DFT results

SiH2Cl adsorbed on Ru/Si-terminated CsCl-type RuSi(110) precovered with 6.2 CO per nm², slab cell with a surface area of 0.97 nm²
functional: rev-vdW-DF2
d(Si_ads–Ru_surf), shortest: 2.38 Å
minimum Si(ads)-Si(surf) bond distance: 2.90 Å
d(H_ads–Ru_surf), shortest: 1.77 Å
longest intra-adsorbate Si-H bond length: 1.67 Å
Si-Cl bond length of the adsorbed species: 2.09 Å